rev-vdW-DF2 run on Ga5Al3TeSe7 in P3m1, -2.25% biaxial strain in the (0001) plane, other dimensions held finished: energy relative to the unstrained cell = 9.881 meV/atom, mean in-plane stress, positive in tension = -2.761 GPa
PBEsol run on Ag2S in Cmcm finished: bulk modulus = 33 GPa